Computed values

Task: estimate the r2SCAN meta-GGA result for CaMgAu (#62).
Answer: elongation of the equilibrium shape 1.04, flatness of the equilibrium shape 1.04, share of the equilibrium shape on its main form of face 27 %, mean surface energy of the equilibrium shape 0.792 J/m², formation energy of a 5 nm particle -0.539 eV per atom and sphericity of the equilibrium shape 0.95